| formula | symmetry | system | functional | remark | result |
|---|---|---|---|---|---|
| amorphous InGaZnO4 | - | Zn atom (with a share of the trapped electrons; neighbours O at 2.01, 2.02, 2.20 and 2.35 Å; nearest metal Zn at 2.38 Å; 4.31 Å from the defect) at interstitial H (charge -1; as a hydroxyl; nearest metals Zn at 2.5 Å, Ga at 2.7 Å, Zn at 2.7 Å, In at 2.8 Å and Zn at 2.8 Å) | r2SCAN | a learned potential made the glass; metals trap two of the electrons, and in HSE06 such forms are almost never as stable as charge +1; includes a lasting rearrangement of the glass | change in atomic-sphere s occupancy Δn_s (same atom, with the defect minus without) 0.07 |
| hexagonal La2O3 | P-3m1 | Sc on La's site, in its lowest form at each charge | HSE06 | the supercell may bias an open shell's anisotropy; not checked against measurements | change in formation energy per unit tensile biaxial strain in the (001) plane for charge state +1 with the Fermi level at the valence band maximum 88 meV/%; dE_f/dε for uniaxial stress ∥ [100] (ε > 0 in tension, q = +1, E_F = E_VBM, min. over orientations) 5 meV/%; upper limit over orientations of the formation energy vs. tensile strain slope, uniaxial stress along [100], charge +1, Fermi energy at the valence band edge 20 meV/% |
| HF on bare low-quartz SiO₂(0001) with siloxane bridges | - | coverage 0.70 per nm², intact | r2SCAN+rVV10 | not checked against measurements | adsorption energy E_ads (negative = exothermic) -0.26 eV |
| elementary step Ni(CO)₃* → Ni(CO)₂* + CO* on Ni-terminated δ-phase Ni₂Si(100) (b < a < c setting) | - | - | RPBE//rev-vdW-DF2 | - | activation energy from the adsorbed reactant 0.28 eV |
| SiFI₃ adsorbed on C49 TiSi₂(021) with Si termination (a < c < b setting) | - | - | optB88-vdW//rev-vdW-DF2 | the same calculation in rev-vdW-DF2 missed its lab check on binding energies; some starts fell apart, so it may be short-lived | adsorption Gibbs free energy ΔG_ads(T, p) at T = 200 °C and p = 10 Pa, harmonic approximation 0.65 eV; adsorption Gibbs free energy ΔG_ads(T, p) at T = 300 °C and p = 10 Pa, harmonic approximation 0.92 eV; adsorption Gibbs free energy ΔG_ads(T, p) at T = 400 °C and p = 10 Pa, harmonic approximation 1.19 eV |
| amorphous In-Zn oxide (In:Zn = 1:2) | - | In atom (neighbours O at 2.08, 2.08, 2.10 and 2.36 Å; H at 1.96 and 2.10 Å; nearest metal Zn at 2.96 Å; 1.91 Å from the defect) at an O vacancy holding two H (charge +1; as two H on metals; the missing O was bonded to 1 In and 3 Zn; nearest metals Zn at 1.7 Å, In at 1.9 Å, Zn at 2.2 Å, Zn at 2.7 Å and In at 3.2 Å) | HSE06 on r2SCAN geometries | a learned potential made the glass; this form is never the stable one in HSE06 | s-orbital spin population in the atom's PAW sphere -0.010 electrons; p component of the local spin magnetization in the PAW sphere -0.005 electrons; spin-up minus spin-down d occupation in the atom's PAW sphere 0.018 electrons |
| HfSiO4 | I41/amd | Si on Hf's site next to interstitial H, charge -1, C1 symmetry, local vibrational mode: the 2nd highest of 4, a bend or wag of H across its bond to Si, in a phonon gap | r2SCAN | - | KE(defect H)/KE(mode) 0.56; fractional contribution to the kinetic energy of the mode from one oxygen atom located 1.67 Å from the defect silicon 0.10; fractional contribution to the kinetic energy of the mode from one oxygen atom located 1.66 Å from the defect silicon 0.03; KE(defect Si)/KE(mode) 0.02; angle between the c axis and the displacement of the defect H atom 68 deg |
| gas-phase ion-pair dissociation e⁻ + RhF(CO)₃ → Rh(CO)₃⁺ + F⁻ + e⁻ | - | - | ωB97M-V//ωB97X-D3(BJ) | not checked against measurements | E_th (thermochemical, 0 K) 8.26 eV |
| 3C-Ag | - | vanadium at a substitutional site | PBEsol | this method missed its lab check | formation energy relative to the unstrained crystal at -1.5% hydrostatic volume strain -10 meV; formation energy relative to the unstrained crystal at +1.5% hydrostatic volume strain 9 meV; formation energy relative to the unstrained crystal at -2% biaxial strain in the (111) plane -7 meV; formation energy relative to the unstrained crystal at +2% biaxial strain in the (111) plane 28 meV; change in defect formation energy at -1% strain under uniaxial stress along [100] -1 meV; change in defect formation energy at +1% strain under uniaxial stress along [100] 0 meV |
| fluorinated bixbyite Y2O3(111), with 3.1 bridging F per nm² | - | - | HSE06 ΔSCF on r2SCAN+rVV10 geometries | its lab check passed, but had no case like this | O 1s core-electron binding energy (CEBE) in the slab interior at ~4 Å depth, referred to vacuum and anchored to one measured line 533.92 eV |
| OOH* → OH* + O* on Ir(111) | - | - | r2SCAN+rVV10//rev-vdW-DF2 | the same calculation in rev-vdW-DF2 missed its lab check; no saddle was found on the path | maximum energy along the proposed reaction path, relative to the adsorbed reactant 0.00 eV |
| Sn_Se defect in a free-standing 1T-PtSe₂ monolayer | - | - | HSE06 | an unsure charge correction; such values missed their lab check | charge-state transition level (+/2+) referenced to the VBM -0.40 eV; charge-state transition level (+/2+) under the CBM 2.38 eV; ε(+2/+1) − E_vac -6.54 eV; charge-state transition level (2-/-) referenced to the VBM 2.05 eV; charge-state transition level (2-/-) under the CBM -0.08 eV; ε(-1/-2) − E_vac -4.08 eV |